DFT results

PBE+SOC run on wurtzite InN (P63mc), Cd substituting for In, 25% Cd finished: calculated energy separation between the highest filled and lowest empty states = 0.000 eV
rSCAN run on ZnHgCd2S4 (P3m1), As_S (next to 3 Cd and 1 Hg), dopant: As, 25% finished: calculated energy separation between the highest filled and lowest empty states = 0.000 eV
LDA run on Ga4AlSb5 (Imm2), Ge substituting for Ga (site 1 of 2), 25% Ge finished: calculated energy separation between the highest filled and lowest empty states = 0.000 eV
LAK run on Ta2Nb2AsP3 (Cm) finished: calculated energy separation between the highest filled and lowest empty states = 0.000 eV